Calculated properties

a-Al<sub>2</sub>O<sub>3</sub> (7.2 OH/nm²), reaction C4H11O3Si* + H2 → Si(nBu)(OH)3 + H* at a full inhibitor layer of butyltrihydroxysilane (bound by Si(nBu)(OH)3 + OH* → SiC4H11O3* + H2O; 3.6 per nm²), 1.11 nm² cell, gas at 10 Pa by transition-state theory on r2SCAN+rVV10 (remark: this method missed its lab check on layers' densities and losses; one patch of a glass that a learned potential made; the slab has a lower form) → Arrhenius E<sub>a</sub> of the reaction from the adsorbed state at 250 °C 2.16 eV, log10 A (s⁻¹), reaction from the adsorbed state, 250 °C 8.9, lg(k/s⁻¹) for the reaction starting from the adsorbed state, 250 °C -12.0, log10 k<sub>r</sub> (reverse reaction, k<sub>r</sub> in s⁻¹) at 250 °C 8.0, Arrhenius activation energy for desorption of the gaseous product at 250 °C 1.15 eV, log10 of the frequency factor for desorption of the gaseous product in s⁻¹ at 250 °C 20.4
clean Cu(100) surface, reaction [C4H9S]* + HfCl4 → Cl* + [C4H9S]HfCl3 at a full inhibitor layer of butanethiol (bound by BuSH → C4H9S* + ½ H2; 5.9 per nm²), less one molecule per cell,, 1.01 nm² cell, gas at 10 Pa by transition-state theory on optB88-vdW//r2SCAN+rVV10 (remark: not checked against measurements; from a constrained structure, not a true saddle; the reference layer relaxed to a lower form; the top may be a constrained point on the way into the layer; with estimated vibrations) → Arrhenius E<sub>a</sub> of the reaction from the adsorbed state at 250 °C 0.87 eV, lg(k/s⁻¹) for the reaction starting from the adsorbed state, 250 °C 4.9, log10 k<sub>r</sub> (reverse reaction, k<sub>r</sub> in s⁻¹) at 250 °C 6.7, decadic logarithm of the reaction probability per incident molecule at 250 °C -7.0
α-cristobalite SiO2(101) with 4.9 OCH3 per nm², tricarbonyl(trimethylenemethane)ruthenium adsorbed, 1.63 nm² cell by transition-state theory on HSE06-D3(BJ)//r2SCAN+rVV10 (remark: not checked against measurements) → E<sub>a</sub>(molecular desorption, 250 °C) in the Arrhenius rate law 0.40 eV, log10 of the rate coefficient for molecular desorption in s⁻¹ at 150 °C 12.0, log10 of the rate coefficient for molecular desorption in s⁻¹ at 250 °C 13.0
clean Ru(0001) surface, reaction [C2H5O]* + Ru(PhEt)(Et-chd) → [C2H5O]Ru(PhEt)* + Et-chd (Ru(PhEt)(Et-chd) = (1-ethyl-1,4-cyclohexadiene)(ethylbenzene)ruthenium) at a full inhibitor layer of ethanol (bound by EtOH → C2H5O* + ½ H2; 5.7 per nm²), less one molecule per cell,, 1.57 nm² cell, gas at 10 Pa by transition-state theory on optB88-vdW//r2SCAN+rVV10 (remark: not checked against measurements; a spectator ligand has slipped on or left its metal; from a constrained structure, not a true saddle; the true top may be higher; with estimated vibrations) → common logarithm of the net per-site reaction rate in s⁻¹ at 350 °C, competition from other reactions ignored -19.3
amorphous Si<sub>3</sub>N<sub>4</sub> bearing 4.3 fluorine atoms and 4.3 NH groups per square nanometer, reaction Ru(dmbd)(CO)3 → Ru(dmbd)(CO)2* + CO (Ru(dmbd)(CO)3 = tricarbonyl(2,3-dimethylbutadiene)ruthenium), 1.16 nm² cell, gas at 10 Pa by transition-state theory on rev-vdW-DF2//r2SCAN+rVV10 (remark: this method missed its lab check on sticking probabilities; a higher saddle may lie on the way; an unconfirmed saddle; an upper limit; its edge-sharing tetrahedra may be unusually reactive; one patch of a glass that a learned potential made; the slab has a lower form) → Arrhenius E<sub>a</sub> of the reaction from the adsorbed state at 250 °C 1.76 eV, lg(k/s⁻¹) for the reaction starting from the adsorbed state, 250 °C -3.5, decadic logarithm of the reaction probability per incident molecule at 250 °C -15.9
hydroxylated monoclinic ZrO2(-111), with 4.5 bridging OH per nm², carrying the product of Ru(C6H6)(chd) → Ru(C6H6)* + chd, reaction Ru(C6H6)* + H2 → RuH(C6H6·H)*, 1.33 nm² cell by HSE06-D3(BJ)//r2SCAN+rVV10 (remark: not checked against measurements; a lower path may exist) → transition-state energy relative to the adsorbed state 0.46 eV, E<sub>TS</sub> − E(separated reactants) 0.27 eV
clean W(110) surface, tetrakis(dimethylamido)hafnium adsorbed on a full inhibitor layer of (dimethylamino)dimethyl(octyl)silane (bound by SiMe2(nOct)(NMe2) → SiC11H26N* + CH3*; 1.3 per nm²), less one molecule per cell,, 1.48 nm² cell by rev-vdW-DF2//r2SCAN+rVV10 (remark: not checked against measurements) → ΔE<sub>ads</sub> for the molecularly adsorbed state (negative = stable) -1.00 eV
amorphous HfO2 with 6.7 OH per nm², reaction Hf(NEtMe)4 → HfC12H32N4(H)* (in which the surface's O-H bond parts, with what it took from the surface in brackets; Hf(NEtMe)4 = tetrakis(ethylmethylamido)hafnium) at a full inhibitor layer of ethanol (bound by EtOH + OH* → C2H5O* + H2O; 5.9 per nm²), less one molecule per cell,, 1.19 nm² cell by rev-vdW-DF2//r2SCAN+rVV10 (remark: not checked against measurements; an unconfirmed saddle; crowded by its periodic images; one patch of a glass that a learned potential made) → transition-state energy relative to the adsorbed state 0.75 eV
clean Mo(110) surface, reaction [C8H17O3P]H* + MoO2Cl2 → [C8H17O3P]MoOCl2(OH)* at a full inhibitor layer of octylphosphonic acid (bound by OctPO3H2 → PC8H18O3* + ½ H2; 5.9 per nm²), less one molecule per cell,, 1.54 nm² cell by r2SCAN+rVV10 (remark: an unconfirmed saddle; other bonds change too; the reference layer relaxed to a lower form) → shorter of the two reacting H-O distances at the TS 1.10 angstrom, longer reacting H-O distance at the transition state 1.37 angstrom, reacting Mo···O separation at the transition state 2.23 angstrom
TiN(111) with θ(O) = 1 at the next N sites and θ(H) = 1/3 on top of the O, reaction O-H* + Mo(C6H6)2 → O-Mo(C6H6)(C6H6·H)*, 0.93 nm² cell by RPBE//r2SCAN+rVV10 (remark: r2SCAN+rVV10 missed its lab check on barriers; a lower path may exist; a structure isn't fully relaxed; the path was followed in a higher electronic state) → E<sub>TS</sub> − E(separated reactants) 2.51 eV
hydroxylated wurtzite ZnO(0001) (5.6 bridging OH/nm²), reaction [C6H6N]* + MoCl5 → Cl* + [C6H6N]MoCl4 at a full inhibitor layer of aniline (bound by aniline + OH* → C6H6N* + H2O; 4.9 per nm²), less one molecule per cell,, 1.44 nm² cell by rev-vdW-DF2//r2SCAN+rVV10 (remark: not checked against measurements; from a constrained structure, not a true saddle; the polar slab has an unscreened field; the reference layer relaxed to a lower form) → E<sub>TS</sub> − E(separated reactants) 0.94 eV
wurtzite-type CoO(0001) surface with a bridging OH coverage of 5.7 nm⁻² (model of the native oxide of Co), reaction HfCp(NMe2)3 → Hf(C5H5)(NMe2)2* + NMe2* (HfCp(NMe2)3 = (cyclopentadienyl)tris(dimethylamido)hafnium), 1.40 nm² cell, gas at 10 Pa by transition-state theory on rev-vdW-DF2//r2SCAN+rVV10 (remark: this method missed its lab check on sticking probabilities; a lower path may exist; includes a rearrangement of the surface; this method nearly closes the oxide's gap; with estimated vibrations) → lg(k/s⁻¹) for the reaction starting from the adsorbed state, 250 °C 10.0
hydroxylated rutile-type SnO<sub>2</sub>(110) with 4.7 μ1-OH and 4.7 μ2-OH per nm², MoO2Cl2 adsorbed on a full inhibitor layer of (dimethylamino)trimethylsilane (bound by SiMe3(NMe2) + H* → SiC3H9* + C2H7N; 2.3 per nm²), less one molecule per cell,, 1.29 nm² cell, gas at 10 Pa by transition-state theory on r2SCAN+rVV10 (remark: not checked against measurements; sensitive to the slab's thickness; with estimated vibrations) → lg θ<sub>eq</sub> for molecular adsorption at 400 °C, with no reactions considered -6.0
clean Co(0001) surface, reaction MoCl5 → MoCl4* + Cl* at a full inhibitor layer of ethanol (bound by EtOH → C2H5O* + ½ H2; 5.4 per nm²), 1.47 nm² cell by optB88-vdW//r2SCAN+rVV10 (remark: not checked against measurements; a product has no bond to the surface, and might desorb) → ΔE<sub>rxn</sub> (separated reactants → adsorbed products) -1.59 eV
amorphous MoO3 with 4.1 OH per nm² (a model of molybdenum's native oxide), reaction O-H* + MoO2Cl2 → O-MoO2Cl* + HCl at a full inhibitor layer of acetic acid (bound by AcOH + OH* → C2H3O2* + H2O; 4.1 per nm²), less one molecule per cell,, 1.46 nm² cell, gas at 10 Pa by transition-state theory on HSE06-D3(BJ)//r2SCAN+rVV10 (remark: not checked against measurements; a structure isn't fully relaxed; from a constrained structure, not a true saddle; one patch of a glass that a learned potential made; the reference layer relaxed to a lower form; with estimated vibrations) → common logarithm of the net per-site reaction rate in s⁻¹ at 250 °C, competition from other reactions ignored 2.5, common logarithm of the net per-site reaction rate in s⁻¹ at 400 °C, competition from other reactions ignored 1.7, common logarithm of the net per-site reaction rate in s⁻¹ at 550 °C, competition from other reactions ignored 1.2